{"formula": "chalcopyrite CuGaS2", "case": "(110)-plane biaxial strain: -3.6%, cell clamped out of plane", "observed": "unstrained CuGaS2 (chalcopyrite, I-42d): band gap 2.5 eV (298 K)", "xc": "DFT (PBEsol)", "theoretical minimum direct band gap [eV]": 1.174}
{"formula": "tetragonal BeZn4Te5", "sg": "I-4, tetragonal", "xc": "HSE06 hybrid DFT", "theoretical minimum direct band gap [eV]": 2.750}
{"formula": "orthorhombic YSc3AlN5", "sg": "Imm2, orthorhombic", "xc": "evGW0@PBEsol", "theoretical minimum direct band gap [eV]": 1.641, "median energy of optical excitations [eV]": 6.285}
{"formula": "In2Ga3Al3N8", "sg": "P3m1", "xc": "r2SCANh", "theoretical minimum direct band gap [eV]": 2.130}